{"compound": "bare a-InGaZnO4", "system": "etch step *ZnBr + HBr(g) → *ZnBr-Br + H (on 1 O) (HBr splitting its H-Br bond; once the site has reacted with 1 HBr), at a site with one Zn that starts bonded to O at 1.95, O at 2.03, O at 2.04 and Br at 2.41 Å, 1.16 nm² cell", "method": "r2SCAN+rVV10", "remark": "one patch of a glass that a learned potential made", "newly formed Zn–Br bond distance in the product state [Å]": 2.35}